DFT results

We ran harmonic transition-state theory on rev-vdW-DF2 on N2O* dissociation to NO* + N* on C2H5/Ru(0001) with 4.9 C2H5 species/nm² (simulation cell of 1.02 nm² in the surface plane) (remark: this method missed its lab check on clean surfaces' barriers; the layer has a lower arrangement that the search missed; the layer rearranges into a higher form than its reference, and a lower one may exist; the search may have missed a lower arrangement of the layer) and found that its log10 of the forward rate coefficient in s⁻¹ at 200 °C is 11.8, its log10 of the forward rate coefficient in s⁻¹ at 300 °C is 12.0, its log10 of the forward rate coefficient in s⁻¹ at 400 °C is 12.2 and its log10 of the backward rate constant in site⁻¹ s⁻¹ at 300 °C and unit coverages is -7.1.

We ran harmonic transition-state theory on rev-vdW-DF2 on N2O* dissociation to N2* + O* at the (111) surface of platinum (remark: this method missed its lab check on barriers) and found that its log10 of the forward rate coefficient in s⁻¹ at 200 °C is 7.9, its log10 of the forward rate coefficient in s⁻¹ at 300 °C is 8.6, its log10 of the forward rate coefficient in s⁻¹ at 400 °C is 9.1, its log10 of the backward rate constant in site⁻¹ s⁻¹ at 300 °C and unit coverages is -6.1 and its log10 of the reaction probability per incident gas molecule at 300 °C is -4.8.

We ran harmonic transition-state theory on RPBE//rev-vdW-DF2 on CH3CH2OH* dissociation to CH3CHOH* + H* on PF3/Rh(111) with 3.0 PF3 species/nm² (simulation cell of 1.01 nm² in the surface plane) (remark: the reactant is unbound in this method, so this means little) and found that its log10 of the forward rate coefficient in s⁻¹ at 200 °C is 6.3, its log10 of the forward rate coefficient in s⁻¹ at 300 °C is 7.5 and its log10 of the forward rate coefficient in s⁻¹ at 400 °C is 8.3.

We ran harmonic transition-state theory on RPBE//rev-vdW-DF2 on the surface reaction AlH3I* + ZrI3* → ZrHI3* + AlH2I* on Al-terminated D0_23-ZrAl3(110) and found that its log10 k_fwd (s⁻¹ per site, unit coverages) at 200 °C is 9.3, its log10 k_fwd (s⁻¹ per site, unit coverages) at 300 °C is 10.0, its log10 k_fwd (s⁻¹ per site, unit coverages) at 400 °C is 10.5 and its log10 of the backward rate constant in site⁻¹ s⁻¹ at 300 °C and unit coverages is 5.0.

We ran harmonic transition-state theory on RPBE//rev-vdW-DF2 on CH3OH(ads) → CH3(ads) + OH(ads) on Cl-covered Mo(110), initial Cl coverage 5.3 atoms nm⁻² (simulation cell of 1.12 nm² in the surface plane) (remark: a structure isn't fully relaxed; a lower path, on which other bonds change too, may exist) and found that its log10 of the forward rate coefficient in s⁻¹ at 200 °C is 0.0, its log10 of the forward rate coefficient in s⁻¹ at 300 °C is 2.4, its log10 of the forward rate coefficient in s⁻¹ at 400 °C is 4.2 and its log10 of the reactive sticking probability at 300 °C, assuming no blocking by the layer is -15.3.

When CH2CC(O)O* dissociation to CHCC(O)O* + H* at the (100) surface of iridium is calculated with harmonic transition-state theory on r2SCAN+rVV10//rev-vdW-DF2 (remark: the same calculation in rev-vdW-DF2 missed its lab check on barriers), the log10 of the forward rate coefficient in s⁻¹ at 200 °C is 10.0, the log10 of the forward rate coefficient in s⁻¹ at 300 °C is 10.5, the log10 of the forward rate coefficient in s⁻¹ at 400 °C is 10.9 and the log10 of the backward rate constant in site⁻¹ s⁻¹ at 300 °C and unit coverages is 7.4.

When the reaction Hf(CH3O)(MeCp)2(CH3)(NH2)* → Hf(CH3O)(MeCp)2(NH2)* + CH3* on Hf/N-terminated HfN(100) is calculated with harmonic transition-state theory on RPBE//rev-vdW-DF2 (remark: only an estimate, as no saddle converged), the log10 of the forward rate coefficient in s⁻¹ at 200 °C is 7.8, the log10 of the forward rate coefficient in s⁻¹ at 300 °C is 8.8, the log10 of the forward rate coefficient in s⁻¹ at 400 °C is 9.4 and the log10 of the backward rate constant in site⁻¹ s⁻¹ at 300 °C and unit coverages is 0.2.

We ran harmonic transition-state theory on RPBE//rev-vdW-DF2 on the elementary step CH3C(C)NC(CH2)NC(CH2)CH2* → CH3C(C)NCCH2* + CH2C(CH2)N* over Al/Cu-terminated η2-CuAl(001) with lattice axes ordered b < c < a and found that its log10 of the forward rate coefficient in s⁻¹ at 200 °C is 3.8, its log10 of the forward rate coefficient in s⁻¹ at 300 °C is 5.6, its log10 of the forward rate coefficient in s⁻¹ at 400 °C is 6.9 and its log10 of the backward rate constant in site⁻¹ s⁻¹ at 300 °C and unit coverages is -0.8.

We ran harmonic transition-state theory on optB88-vdW//rev-vdW-DF2 on *CH2NH2 → *CH2NH + *H on the Al/Ru-terminated RuAl(110) facet (remark: the same calculation in rev-vdW-DF2 missed its lab check on barriers) and found that its log10 of the forward rate coefficient in s⁻¹ at 200 °C is 4.5, its log10 of the forward rate coefficient in s⁻¹ at 300 °C is 6.1, its log10 of the forward rate coefficient in s⁻¹ at 400 °C is 7.2 and its log10 of the backward rate constant in site⁻¹ s⁻¹ at 300 °C and unit coverages is 1.7.

We ran harmonic transition-state theory on RPBE//rev-vdW-DF2 on the reaction Cu(cyclo[CCHCHCHCH])* → Cu* + cyclo[CCHCHCHCH]* on Al/Cu-terminated θ-CuAl2(101) and found that its log10 of the forward rate coefficient in s⁻¹ at 200 °C is 6.1, its log10 of the forward rate coefficient in s⁻¹ at 300 °C is 7.3, its log10 of the forward rate coefficient in s⁻¹ at 400 °C is 8.1 and its log10 of the backward rate constant in site⁻¹ s⁻¹ at 300 °C and unit coverages is 6.6.

We ran harmonic transition-state theory on rev-vdW-DF2 on the reaction Al(C2H5)(acac)* → Al(C2H5)* + acac* on Al-terminated NiAl(100) (acac: acetylacetonate) (remark: this method missed its lab check on barriers; the saddle has no imaginary mode on a rigid slab) and found that its log10 of the forward rate coefficient in s⁻¹ at 200 °C is 3.5, its log10 of the forward rate coefficient in s⁻¹ at 300 °C is 5.3, its log10 of the forward rate coefficient in s⁻¹ at 400 °C is 6.6 and its log10 of the backward rate constant in site⁻¹ s⁻¹ at 300 °C and unit coverages is 5.4.

When the reaction Co(Me-amd)* → Co* + Me-amd* on Co(0001) (Me-amd: N,N'-dimethylacetamidinate) is calculated with harmonic transition-state theory on r2SCAN+rVV10//rev-vdW-DF2 (remark: the same calculation in rev-vdW-DF2 missed its lab check on barriers; the saddle has no imaginary mode on a rigid slab), the log10 of the forward rate coefficient in s⁻¹ at 200 °C is 9.8, the log10 of the forward rate coefficient in s⁻¹ at 300 °C is 10.4, the log10 of the forward rate coefficient in s⁻¹ at 400 °C is 10.8 and the log10 of the backward rate constant in site⁻¹ s⁻¹ at 300 °C and unit coverages is 9.3.

When the reaction MoH2Cp2* → MoH2(Cp)* + (Cp)* on Si-terminated tetragonal MoSi2(112) precovered with 3.6 N(CH3)2 per nm² (simulation cell of 1.65 nm² in the surface plane) is calculated with harmonic transition-state theory on optB88-vdW//rev-vdW-DF2 (remark: the same calculation in rev-vdW-DF2 missed its lab check on clean surfaces' barriers; a lower path may have been missed; DFT didn't follow the whole path; may be too fast, as any rise to the separated fragments isn't counted), the log10 of the forward rate coefficient in s⁻¹ at 200 °C is -4.1, the log10 of the forward rate coefficient in s⁻¹ at 300 °C is -1.0, the log10 of the forward rate coefficient in s⁻¹ at 400 °C is 1.2 and the log10 of the reactive sticking probability at 300 °C, assuming no blocking by the layer is -13.3.

When the reaction TiCpCl3* → TiCpCl2* + Cl* on Si-terminated C49-TiSi2(021) (axes a < c < b) is calculated with harmonic transition-state theory on r2SCAN+rVV10//rev-vdW-DF2 (remark: the same calculation in rev-vdW-DF2 missed its lab check on barriers; an adsorbed state has a lower form, perhaps behind a barrier; DFT didn't follow the whole path), the log10 of the forward rate coefficient in s⁻¹ at 200 °C is 10.2, the log10 of the forward rate coefficient in s⁻¹ at 300 °C is 10.6 and the log10 of the forward rate coefficient in s⁻¹ at 400 °C is 10.8.

When *Co(CO)4 decomposition to *Co(CO)3 + *CO over the Si-terminated (111) facet of CoSi2 already covered by 8.1 Cl adatoms per nm² (simulation cell of 1.12 nm² in the surface plane) is calculated with harmonic transition-state theory on r2SCAN+rVV10//rev-vdW-DF2 (remark: the same calculation in rev-vdW-DF2 missed its lab check on clean surfaces' barriers; the surface itself rearranges; may be too fast, as any rise to the separated fragments isn't counted), the log10 of the forward rate coefficient in s⁻¹ at 200 °C is 3.4, the log10 of the forward rate coefficient in s⁻¹ at 300 °C is 5.2, the log10 of the forward rate coefficient in s⁻¹ at 400 °C is 6.5 and the log10 of the reactive sticking probability at 300 °C, assuming no blocking by the layer is -8.6.

When the elementary step Al(CH3)* → CH3* + Al* on an Al-terminated Ni2Al3(10-11) slab is calculated with harmonic transition-state theory on optB88-vdW//rev-vdW-DF2 (remark: the same calculation in rev-vdW-DF2 missed its lab check on barriers; the barrier may be too low, as DFT didn't follow the whole path), the log10 of the forward rate coefficient in s⁻¹ at 200 °C is 4.2, the log10 of the forward rate coefficient in s⁻¹ at 300 °C is 5.5, the log10 of the forward rate coefficient in s⁻¹ at 400 °C is 6.5 and the log10 of the backward rate constant in site⁻¹ s⁻¹ at 300 °C and unit coverages is 4.0.

We ran harmonic transition-state theory on RPBE//rev-vdW-DF2 on the reaction Ti(HN(CH3)2)(N(CH3)2)2Cp(NH)* → Ti(N(CH3)2)2Cp(NH)* + HN(CH3)2* on N/Ti-terminated TiN(100) (remark: only an estimate, as no saddle converged) and found that its log10 of the forward rate coefficient in s⁻¹ at 200 °C is 13.0, its log10 of the forward rate coefficient in s⁻¹ at 300 °C is 13.1, its log10 of the forward rate coefficient in s⁻¹ at 400 °C is 13.1 and its log10 of the backward rate constant in site⁻¹ s⁻¹ at 300 °C and unit coverages is 8.2.

When the reaction SiCH2CHCH2* → CH2CHCH2* + Si* on Ni/Si-terminated NiSi(010) (axes b < a < c) is calculated with harmonic transition-state theory on optB88-vdW//rev-vdW-DF2 (remark: the same calculation in rev-vdW-DF2 missed its lab check on barriers; the barrier may be too low, as DFT didn't follow the whole path), the log10 of the forward rate coefficient in s⁻¹ at 200 °C is 7.3, the log10 of the forward rate coefficient in s⁻¹ at 300 °C is 8.5, the log10 of the forward rate coefficient in s⁻¹ at 400 °C is 9.3 and the log10 of the backward rate constant in site⁻¹ s⁻¹ at 300 °C and unit coverages is 8.1.

We ran harmonic transition-state theory on RPBE//rev-vdW-DF2 on SiFI2* dissociation to SiI2* + F* over Si-terminated HfSi(210) (lattice constants b < c < a) and found that its log10 of the forward rate coefficient in s⁻¹ at 200 °C is 6.4, its log10 of the forward rate coefficient in s⁻¹ at 300 °C is 7.5, its log10 of the forward rate coefficient in s⁻¹ at 400 °C is 8.3 and its log10 of the backward rate constant in site⁻¹ s⁻¹ at 300 °C and unit coverages is 5.0.

When dissociation of adsorbed SiH2Cl2 into adsorbed SiH2Cl and adsorbed Cl on Ni-terminated δ-Ni2Si(100), axes ordered b < a < c, at a PF3 precoverage of 2.9 nm⁻² (simulation cell of 1.05 nm² in the surface plane) is calculated with harmonic transition-state theory on r2SCAN+rVV10//rev-vdW-DF2 (remark: the same calculation in rev-vdW-DF2 missed its lab check on clean surfaces' barriers; the layer rearranges into a higher form than its reference, and a lower one may exist; it may split as it lands; the barrier may be too low, as DFT didn't follow the whole path), the log10 of the forward rate coefficient in s⁻¹ at 200 °C is 6.8, the log10 of the forward rate coefficient in s⁻¹ at 300 °C is 7.9 and the log10 of the forward rate coefficient in s⁻¹ at 400 °C is 8.6.